With DD-r2SCAN, we obtain for the F_O-Zr_Y associate in cubic Y₂O₃ (lowest-energy configuration for each charge state) (remark: the supercell may bias an open shell's anisotropy; not checked against measurements) a (dE_f/dε_∥)_min over orientations, (001) biaxial strain, tension positive, q = -1, EF = E_VBM of -58 meV/%, a largest (most positive) strain derivative of the formation energy among defect orientations, (001) biaxial tension, charge state -1, Fermi level at the valence band maximum of -18 meV/%, a strain derivative of the defect formation energy for uniaxial stress along [110] (tensile strain positive), charge state -1, EF at the VBM, minimum over defect orientations of -46 meV/% and a max. dE_f/dε over orientations (uniaxial stress ∥ [110], tensile ε > 0, q = -1, EF = E_VBM) of 22 meV/%. Calculations on the Sn_Si-Fᵢ associate in quartz (SiO₂) (P3₂21) (lowest-energy configuration for each charge state) with DD-r2SCAN (remark: the supercell may bias an open shell's anisotropy; not checked against measurements) yield a strain derivative of the formation energy in charge state 0 under tensile biaxial strain in the (001) plane of -179 meV/%, a lowest slope of formation energy vs. tensile strain among defect orientations, uniaxial stress along [100], charge 0 of -112 meV/% and a highest slope of formation energy vs. tensile strain among defect orientations, uniaxial stress along [100], charge 0 of -47 meV/%. Calculations on the In_Hf-N_O associate in baddeleyite-type HfO₂ (lowest-energy configuration for each charge state) with DD-r2SCAN (remark: the supercell may bias an open shell's anisotropy; not checked against measurements) yield a biaxial strain coefficient of the formation energy ((001) plane, tensile strain positive) in charge state +3, Fermi energy at the valence-band maximum of -46 meV/% and a strain derivative of the defect formation energy under uniaxial tension along [100], charge state +3, Fermi level at the VBM of -36 meV/%. Calculations on the Hf_Al-Hf_Al associate in sapphire (Al₂O₃) (lowest-energy configuration for each charge state) with DD-r2SCAN (remark: the supercell may bias an open shell's anisotropy; not checked against measurements) yield a biaxial strain coefficient of the formation energy ((001) plane, tensile strain positive) in charge state +1, Fermi energy at the valence-band maximum of -604 meV/% and a strain derivative of the defect formation energy under uniaxial tension along [100], charge state +1, Fermi level at the VBM of -213 meV/%.